## Pb1 Pd1 Zr1 (F-43m), on the lattice of TiPdPb
HSE results
calculated band gap: 0.57 eV

## C2 Mg1 (P42/mnm), +1.5% biaxial strain in the (100) plane
r2SCANh results
calculated band gap: 3.73 eV

## Ba3 Ni1 O4 (R-3c), +1% uniaxial strain along [0001]
r²SCAN results
calculated band gap: 1.12 eV

## Al1 B1 N1 P1 (C2/m)
optB88-vdW results
calculated band gap: 1.42 eV

## Sn1 Ti3 (Pm-3m), +1.12% shear strain between [110] and [001]
DFT-LDA results
calculated band gap: 0.00 eV

## stibnite Sb2S3, +1.5% uniaxial strain along [001]
sX-LDA results
calculated band gap: 1.52 eV
experiment: unstrained Sb2S3 (Pnma): band gap = 1.7 eV (0 K)

## Re1 Te2 (Pa-3)
HSE results
calculated band gap: 0.00 eV

## TiMoMgC (P63mc)
HISS results
calculated band gap: 0.00 eV